{"formula": "Al(C₃H₂O₄)₃³⁻ (aq)", "case": "octahedral, singlet, ligand bound by 6 carboxyl O; ligand, in any protonation state: malonate", "xc": "ωB97M-V/SMD//B3LYP-D4 with no outer waters", "Wiberg bond order between aluminum and the coordinated carboxyl oxygen": 0.40}